trigonal platinum indium selenide Pt2InSe3 in P-3m1, trigonal by r2SCAN+rVV10 -> formation energy -0.51 eV per atom
cubic GaLiKCsF6 in F-43m, cubic by r2SCAN -> formation energy -3.05 eV per atom
monoclinic iron germanide by r2SCAN -> formation energy 0.03 eV per atom
cubic Li-Rh-Pd-Sn compound LiRhPdSn in F-43m, cubic by r2SCAN -> formation energy -0.60 eV per atom
Sr2SnB6S12 in Cc by LDA -> formation energy -0.76 eV per atom
orthorhombic Ba-Ir-In compound BaIrIn4 in Pmma, orthorhombic by r2SCAN -> formation energy -0.48 eV per atom
tetragonal K-Li-Pd compound KLi2Pd2 in P4/nmm, tetragonal by r2SCAN -> formation energy -0.24 eV per atom
CuGaSi2As4 in I-42m by r2SCAN -> formation energy -0.18 eV per atom
tetragonal Hf2SiAsTe2 in P-4m2, tetragonal by r2SCAN -> formation energy -0.83 eV per atom
rhombohedral ordered Na0.5Li2.5Sn in R3m, rhombohedral by PBEsol -> formation energy -0.33 eV per atom
Sr6PdPt in P312 by PBE -> formation energy -0.44 eV per atom
tetragonal ThSiS in I4/mmm, tetragonal by r2SCAN -> formation energy -1.50 eV per atom
TlF in P-43m by rev-vdW-DF2 -> formation energy -1.76 eV per atom [expt.: TlF (orthorhombic, Pbcm): formation enthalpy -1.69 eV/atom (298 K)]
rhombohedral InSb2Te in R-3m, rhombohedral by r2SCAN -> formation energy -0.22 eV per atom
orthorhombic Ca-Zn-Ga compound CaZn3Ga2 in Cmmm, orthorhombic by r2SCAN -> formation energy -0.27 eV per atom
orthorhombic KCsTeS2 in Cmc21, orthorhombic by r2SCAN+rVV10 -> formation energy -1.00 eV per atom
hexagonal Pd-Cd-Tl compound Pd3CdTl2 in P6/mmm, hexagonal, no spin by r2SCAN -> formation energy -0.27 eV per atom
Th3O5Br2 in C2/m by r2SCAN -> formation energy -3.38 eV per atom
Sc3Ir3SiP2 in P-62m by r2SCAN -> formation energy -1.36 eV per atom
cubic magnesium rhodium antimonide Mg2RhSb in F-43m, cubic by r2SCAN -> formation energy -0.28 eV per atom
tetragonal germanium dioxide in I4/mcm, tetragonal by r2SCAN+rVV10 -> formation energy -1.52 eV per atom [expt.: GeO2 (phase not stated): formation enthalpy -580 kJ/mol (298 K)]
tetragonal ZrO5C4 in P4/m, tetragonal by r2SCAN+rVV10 -> formation energy -1.39 eV per atom
orthorhombic ScYS2I2 in Pmm2, orthorhombic by vdW-DF-cx -> formation energy -1.77 eV per atom
Cs2ZrO3 in Cmcm by r2SCAN+rVV10 -> formation energy -2.73 eV per atom